{"compound": "thermal ALD of Ir on Ir(111) from IrH(CO)4, then O2", "system": "doses: 10 Pa for 2 s then 100 Pa for 10 s, with 5 s purges", "method": "a mean-field microkinetic model on RPBE//rev-vdW-DF2 (worse than guessing on published processes)", "remark": "this model missed its lab check; the model has no sink for the precursor's carbon, so any that stays limits growth; etching; that may be false, as this functional puts deposition too far uphill; etching may be this functional's error", "net per-cycle Ir growth at 100 °C [atoms/nm²]": -33}